Calculated properties

formula & space group & theory & remark & enthalpy of mixing ΔH_mix from the Pm end members MgCd2ZnO4 and MgCd2ZnS4 [meV/atom] \\
\hline
Cd2MgO2S2Zn & Pm, monoclinic & TPSS & doubtful: it includes the strain energy of another functional's geometry & -2.386 \\